We ran r2SCAN+rVV10 on FrTiPo₂ (C2/c) and found that its n-type DOS effective mass is 5.1 m0, its N_C (300 K) is 2.9e+20 cm⁻³, its splitting between the lowest CB and the next like-spin CB is 0.29 eV, its hole effective mass is 9.5 m0, its valence-band density-of-states effective mass is 14 m0 and its effective valence band density of states (300 K) is 1.3e+21 cm⁻³.

When PdIrBr₆ (C2/m) is calculated with r2SCAN+rVV10, the DOS at the Fermi level is 0.58 per eV per atom.